* a shorted capacitor of tetragonal (P4mm) PbTiO3 (001) between Pt(001) electrodes, 17 cation planes thick, ending in PbO, fcc Pt strained to fit the film, single domain, with Ba in place of all the outermost cations at its top interface, at the bottom electrode: PBEsol on r2SCAN+rVV10 geometries (remark: the same calculation in r2SCAN+rVV10 missed its lab check; carriers spilled into the film in r2SCAN+rVV10, so barriers and fields reflect a pinned band edge, not the interface; an interface reacted; includes any change in the interface's bonding) electron barrier with polarization pointing away from the electrode minus that with it pointing toward the electrode 0.22 eV
* CF$_{2}$C(O)CC(CF)O* → CF$_{2}$C(O)CCO* + CF* on Cu(111): rev-vdW-DF2 (remark: not checked against measurements) Δ$_{r}$E for separately adsorbed species 0.09 eV
* bare Ge(100) p(2×2) surface with tilted dimers, C atom (in C2H6Al; bonded to 3 H and Al; one of 2 alike) of reacted AlMe3 (split into C2H6Al (on Ge) and CH3 (on Ge)), 0.78 nm⁻² coverage: PBEsol ΔSCF on r2SCAN+rVV10 geometries (remark: not checked against measurements; other products may be lower) C 1s binding energy shift relative to C bonded to 3 H and Al in gas-phase trimethylaluminum -1.09 eV
* gas-phase reaction Al(N(CH3)2)F2 → Al(CH3N)F2 + CH3: a collision-limit estimate on ωB97M(2)//PBE0-D3(BJ) with Lindemann falloff (remark: not checked against measurements) lg(k$_{upper}$ / s⁻¹) at 300 °C, 100 Pa of N$_{2}$ -15.0